First-principles data

## monoclinic HfO2 [P21/c], Ti on Hf's site next to interstitial H, net spin 0 μB at charge -1 and 1 μB at charge -2, in a metastable form at charge -1
HSE06 results
remark: one charge is never the lowest (negative U); the pair isn't bound at some charges; the host also self-traps holes; such values missed their lab check
emission linewidth at 0 K for hole capture by the -2 charge state: 0.55 eV

## tetragonal GeO2, Mo_Ge, total magnetic moment 0 μB for q = +2 and 1 μB for q = +1
HSE06 results
remark: such values missed their lab check
photoluminescence linewidth at 0 K for recombination of a conduction-band electron with the defect in charge state +2: 0.57 eV

## zircon-type ZrSiO4, V_Si, total magnetic moment 2 μB for q = 0 and 1 μB for q = -1
DD-r2SCAN results
remark: the same atoms are lower as another defect; such values missed their lab check
photoluminescence linewidth at 0 K for recombination of a conduction-band electron with the defect in charge state 0: 0.67 eV
emission linewidth at 0 K for hole capture by the -1 charge state: 0.60 eV

## AlAs, Cr_Al, total magnetic moment 3 μB for q = 0 and 4 μB for q = -1
r2SCAN results
remark: such values missed their lab check
photoluminescence linewidth at 0 K for recombination of a conduction-band electron with the defect in charge state 0: 0.14 eV
emission linewidth at 0 K for hole capture by the -1 charge state: 0.15 eV

## GaSb, vanadium on the Ga site, total magnetic moment 2 μB for q = 0 and 3 μB for q = -1
HSE06 results
remark: such values missed their lab check
photoluminescence linewidth at 0 K for recombination of a conduction-band electron with the defect in charge state 0: 0.08 eV
emission linewidth at 0 K for hole capture by the -1 charge state: 0.09 eV

## 3C-SiC, Mn_Si, total magnetic moment 2 μB for q = +1 and 3 μB for q = 0
HSE06 results
remark: such values missed their lab check
emission linewidth at 0 K for hole capture by the 0 charge state: 0.36 eV

## rhombohedral perovskite LaAlO3, Fe_Al, total magnetic moment 5 μB for q = 0 and 4 μB for q = -1
r2SCAN results
remark: such values missed their lab check
emission linewidth at 0 K for hole capture by the -1 charge state: 0.50 eV

## cubic BN, N_i, total magnetic moment 2 μB for q = +1 and 1 μB for q = 0
HISS results
remark: such values missed their lab check
photoluminescence linewidth at 0 K for recombination of a conduction-band electron with the defect in charge state +1: 0.57 eV
emission linewidth at 0 K for hole capture by the 0 charge state: 0.66 eV

## rutile SnO2 [P42/mnm], Bi on Sn's site, net spin 1 μB at charge 0 and 0 μB at charge -1
r2SCAN results
remark: such values missed their lab check
emission linewidth at 0 K for hole capture by the -1 charge state: 0.48 eV

## β-Ga2O3 [C2/m, #12], Ir_Ga, Ga site surrounded by 6 O atoms averaging 2.00 Å away, m_tot(q = +1) = 1 μB, m_tot(q = 0) = 0 μB
HSE06 results
remark: such values missed their lab check
photoluminescence linewidth at 0 K for recombination of a conduction-band electron with the defect in charge state +1: 0.52 eV

## monoclinic InGaZnO4 [P2/m, #10], (N_O–V_Zn) defect complex, cation-ordered structure, O site coordinated by 2 Ga + 2 Zn (mean distance 1.99 Å), total magnetic moment 2 μB for q = +1 and 1 μB for q = 0
DD-r2SCAN results
remark: one charge is never the lowest (negative U); such values missed their lab check
emission linewidth at 0 K for hole capture by the 0 charge state: 0.55 eV

## diamond (C), Pt_C, total spin moment of 2 μB in the 0 charge state and 3 μB in the -1 charge state, with a metastable structure in the 0 charge state
HISS results
remark: such values missed their lab check
photoluminescence linewidth at 0 K for recombination of a conduction-band electron with the defect in charge state 0: 0.20 eV
emission linewidth at 0 K for hole capture by the -1 charge state: 0.22 eV

## monoclinic ZrO2 [P21/c], As on O's site, on the O site with 3 Zr neighbours at a mean 2.09 Å, net spin 0 μB at charge +5 and 1 μB at charge +4, in a metastable form at charge +4
HISS results
remark: it has rearranged away from the named sites; one charge is never the lowest (negative U); the host also self-traps holes; such values missed their lab check
emission linewidth at 0 K for hole capture by the +4 charge state: 0.55 eV

## rutile TiO2 [P42/mnm], Co on Ti's site, net spin 1 μB at charge 0 and 2 μB at charge -1, in a metastable form at charge -1
r2SCAN results
remark: the same atoms are lower as another defect; a lower electronic state was found; depends on the cell's size; such values missed their lab check
photoluminescence linewidth at 0 K for recombination of a conduction-band electron with the defect in charge state 0: 0.50 eV

## HfZrO4 [Pc], C on O's site next to interstitial H, on the O site with 2 Hf + 1 Zr neighbours at a mean 2.11 Å, net spin 1 μB at charge 0 and 0 μB at charge -1, in a metastable form at charge -1
r2SCAN results
remark: one charge is never the lowest (negative U); such values missed their lab check
photoluminescence linewidth at 0 K for recombination of a conduction-band electron with the defect in charge state 0: 0.50 eV

## cubic CaF2 [Fm-3m, #225], F_i, total magnetic moment 1 μB for q = 0 and 0 μB for q = -1
HISS results
remark: such values missed their lab check
photoluminescence linewidth at 0 K for recombination of a conduction-band electron with the defect in charge state 0: 0.93 eV